DFT results

compound	case	theory	remark	result
interstitial F in the subsurface of Si-terminated C54-TiSi₂(111)	axes a < b < c, 1.5 F atoms/nm², most stable site up to 2.15 Å deep	r2SCAN+rVV10 on rescaled rev-vdW-DF2 geometries	the same calculation in rev-vdW-DF2 missed its lab check on pure metals; the clean surface is partly reconstructed	ΔE_abs = E(host + F) + ½ E(H₂, gas) − E(host) − E(HF, gas) 1.86 eV; energy relative to adsorbed F 3.10 eV
subsurface S interstitial in Al₃Sc(111) (Al/Sc termination)	1.1 sulfur atoms per nm², in the most stable of the sites lying 2.15 to 4.3 Å under the surface	r2SCAN+rVV10 on rescaled rev-vdW-DF2 geometries	the same calculation in rev-vdW-DF2 missed its lab check on pure metals; metastable, as a structure with a displaced host atom lies over 1 eV lower	sulfur absorption energy from H₂S gas with release of H₂ gas (positive = endothermic) 1.62 eV; energy relative to adsorbed S 3.91 eV
subsurface interstitial P under the Si-terminated tetragonal MoSi2(112) surface	1.2 P atoms/nm², most stable site 2.15 to 4.3 Å deep	BEEF-vdW on rescaled rev-vdW-DF2 geometries	the same calculation in rev-vdW-DF2 missed its lab check on pure metals; metastable, as a structure with a displaced host atom lies over 1 eV lower	P absorption energy E_abs referenced to gas-phase PH₃ − 3/2 H₂ (negative values are exothermic) 4.93 eV; energy relative to adsorbed P 5.93 eV
subsurface interstitial C in stepped Mo(321)	1.8 C atoms/nm², lowest-energy site within 2.15 Å below the surface	RPBE on rescaled rev-vdW-DF2 geometries	the same calculation in rev-vdW-DF2 missed its lab check on pure metals	absorption energy (μ_C = E(CH₄) − 2 E(H₂), gas-phase references, exothermic negative) 2.12 eV; energy relative to adsorbed C 0.78 eV
subsurface Cl interstitial in NiAl(110) (Al/Ni termination)	1.4 chlorine atoms per nm², in the most stable of the sites lying 2.15 to 4.3 Å under the surface	rev-vdW-DF2	this method missed its lab check on pure metals	ΔE_abs = E(host + Cl) + ½ E(H₂, gas) − E(host) − E(HCl, gas) 5.49 eV; energy relative to adsorbed Cl 6.57 eV
interstitial fluorine impurity just beneath the (111) face of platinum	2.1 F atoms/nm², lowest-energy site within 2.15 Å below the surface	r2SCAN+rVV10 on rescaled rev-vdW-DF2 geometries	the same calculation in rev-vdW-DF2 missed its lab check on pure metals; metastable, as a structure with a displaced host atom lies lower	ΔE_abs = E(host + F) + ½ E(H₂, gas) − E(host) − E(HF, gas) 4.61 eV; energy relative to adsorbed F 3.97 eV
interstitial P in the subsurface of Si-terminated CoSi₂(111)	2.0 phosphorus atoms per nm², in the most stable of the sites lying 2.58 to 5.16 Å under the surface	rev-vdW-DF2	this method missed its lab check on pure metals; the thin clean slab is slightly more stable with its upper planes slid; metastable, as a structure with a displaced host atom lies over 1 eV lower	P absorption energy E_abs referenced to gas-phase PH₃ − 3/2 H₂ (negative values are exothermic) 2.54 eV; energy relative to adsorbed P 3.17 eV
subsurface interstitial N under the Al-terminated RuAl(100) surface	1.4 N atoms/nm², most stable site up to 2.15 Å deep	BEEF-vdW on rescaled rev-vdW-DF2 geometries	the same calculation in rev-vdW-DF2 missed its lab check on pure metals	N absorption energy E_abs referenced to gas-phase NH₃ − 3/2 H₂ (negative values are exothermic) 2.28 eV; energy relative to adsorbed N 1.96 eV
atomic oxygen incorporated interstitially in tetragonal WSi₂ just below its Si-terminated (112) facet	1.2 O atoms/nm², lowest-energy site within 2.15 Å below the surface	r2SCAN+rVV10 on rescaled rev-vdW-DF2 geometries	the same calculation in rev-vdW-DF2 missed its lab check on pure metals; a host atom moved far off its site	oxygen absorption energy from H₂O gas with release of H₂ gas (positive = endothermic) 1.98 eV; energy relative to adsorbed O 3.14 eV
interstitial N in the subsurface of Al-terminated Al₃Ta(110)	1.4 N atoms/nm², lowest-energy site within 2.15 Å below the surface	BEEF-vdW on rescaled rev-vdW-DF2 geometries	the same calculation in rev-vdW-DF2 missed its lab check on pure metals	N absorption energy E_abs referenced to gas-phase NH₃ − 3/2 H₂ (negative values are exothermic) 1.29 eV; energy relative to adsorbed N 1.21 eV
interstitial carbon impurity just beneath the (110) face of tungsten	1.8 carbon atoms per nm², in the most stable of the sites lying 2.15 to 4.3 Å under the surface	BEEF-vdW on rescaled rev-vdW-DF2 geometries	the same calculation in rev-vdW-DF2 missed its lab check on pure metals	absorption energy (μ_C = E(CH₄) − 2 E(H₂), gas-phase references, exothermic negative) 2.99 eV; energy relative to adsorbed C 2.10 eV
subsurface F interstitial in CoAl(110) (Al/Co termination)	1.5 F atoms/nm², lowest-energy site within 2.15 Å below the surface	r2SCAN+rVV10 on rescaled rev-vdW-DF2 geometries	the same calculation in rev-vdW-DF2 missed its lab check on pure metals; the slab may have a lower magnetic state	ΔE_abs = E(host + F) + ½ E(H₂, gas) − E(host) − E(HF, gas) 3.27 eV; energy relative to adsorbed F 4.30 eV
interstitial O in the subsurface of Si-terminated IrSi(011)	axes b < a < c, 1.3 O atoms/nm², most stable site 2.15 to 4.3 Å deep	RPBE on rescaled rev-vdW-DF2 geometries	the same calculation in rev-vdW-DF2 missed its lab check on pure metals; a whole plane shifted sideways, so it may depend on the slab's size	oxygen absorption energy from H₂O gas with release of H₂ gas (positive = endothermic) 2.71 eV; energy relative to adsorbed O 2.34 eV
subsurface interstitial H under the Cu(110) surface	1.8 H atoms/nm², most stable site up to 2.15 Å deep	RPBE on rescaled rev-vdW-DF2 geometries	the same calculation in rev-vdW-DF2 missed its lab check on pure metals	dissociative absorption energy of gaseous H₂ per H atom (negative for exothermic uptake) 0.54 eV; energy relative to adsorbed H 0.49 eV
interstitial hydrogen impurity just beneath the (111) face of aluminum	2.0 H atoms/nm², lowest-energy site within 2.15 Å below the surface	r2SCAN+rVV10 on rescaled rev-vdW-DF2 geometries	the same calculation in rev-vdW-DF2 missed its lab check on pure metals	dissociative absorption energy of gaseous H₂ per H atom (negative for exothermic uptake) 0.74 eV; energy relative to adsorbed H 0.52 eV
subsurface interstitial H in stepped Ru(10-15)	1.0 H atoms/nm², lowest-energy site within 2.15 Å below the surface	rev-vdW-DF2	this method missed its lab check on pure metals	dissociative absorption energy of gaseous H₂ per H atom (negative for exothermic uptake) 0.36 eV; energy relative to adsorbed H 1.02 eV
interstitial oxygen impurity just beneath the (110) face of rhodium	1.6 oxygen atoms per nm², in the most stable of the sites lying 2.15 to 4.3 Å under the surface	r2SCAN+rVV10 on rescaled rev-vdW-DF2 geometries	the same calculation in rev-vdW-DF2 missed its lab check on pure metals	oxygen absorption energy from H₂O gas with release of H₂ gas (positive = endothermic) 3.46 eV; energy relative to adsorbed O 3.32 eV
subsurface P interstitial in IrAl(110) (Al/Ir termination)	2.0 phosphorus atoms per nm², in the most stable of the sites lying 2.15 to 4.3 Å under the surface	BEEF-vdW on rescaled rev-vdW-DF2 geometries	the same calculation in rev-vdW-DF2 missed its lab check on pure metals; a whole plane shifted sideways, so it may depend on the slab's size; metastable, as a structure with a displaced host atom lies lower	P absorption energy E_abs referenced to gas-phase PH₃ − 3/2 H₂ (negative values are exothermic) 4.95 eV; energy relative to adsorbed P 5.88 eV
subsurface C interstitial in NiSi(111) (Ni/Si termination)	axes b < a < c, 1.3 C atoms/nm², most stable site up to 2.15 Å deep	RPBE on rescaled rev-vdW-DF2 geometries	the same calculation in rev-vdW-DF2 missed its lab check on pure metals; a host atom moved far off its site	absorption energy (μ_C = E(CH₄) − 2 E(H₂), gas-phase references, exothermic negative) 3.26 eV; energy relative to adsorbed C 1.04 eV